Simulation summary

| Formula | Symmetry | System | Theory | Remark | ²⁹Si A-tensor principal component of least magnitude [MHz] | ²⁹Si principal hyperfine coupling constant (intermediate in magnitude) [MHz] | Largest-magnitude principal value of the ²⁹Si hyperfine tensor [MHz] |
|---|---|---|---|---|---|---|---|
| beta-trisilicon tetranitride | P63/m | N_{Si} center, charge 0, spin 1/2, about C1 symmetry, nucleus: Si with 4 N at 1.71 to 1.77 Å, 2.63 Å from the atom with the most spin | DFT-HSE06 | the isotropic part lacks core polarization | -27.8 | -28.2 | -35.4 |
| elemental silicon | - | v_{Si}-Sb_{Si}, charge -2, spin 1/2, about D3d symmetry, nucleus: Si with 4 Si at 2.35 to 2.36 Å, 3.92 Å from the atom with the most spin, mean of 12 alike | DFT-HSE06 | probably depends on the cell's size; sensitive to the k-mesh; rough, as it's sensitive to the k-mesh; the isotropic part lacks core polarization | -6.32 | -6.48 | -7.67 |